Computed values

According to r²SCAN+D4, CH7N7O4 in #7 has a calculated band-gap energy of 2.63 eV.
At the PBEsol level, MnCo2Ga3 in P4/mmm shows an atomic orbital magnetic moment (most magnetic element) of 0.027 μ_B, an isotropic Poisson ratio (VRH) of 0.304, a polycrystalline longitudinal sound velocity of 5.617 km s⁻¹, a polycrystalline shear wave velocity of 2.982 km s⁻¹ and a Debye temperature Θ_D from the average sound velocity of 434.7 K.
According to PBEsol, a freestanding sheet of CrOCl (ΔL/L_0 = +1% along the in-plane direction orthogonal to a shortest lattice vector, other dimensions clamped) has a largest single-site spin moment (m_max) of 2.406 μ_B, an E_strained − E_unstrained of 1.112 meV per atom and a uniaxial stress (tension positive) of 1.828 N/m.
At the MACE-MPA-0 (machine-learned potential) level, CoCuAl in Imma (remark: without LO-TO splitting) shows a highest phonon wavenumber at q = 0 (without LO–TO splitting) of 512 cm⁻¹.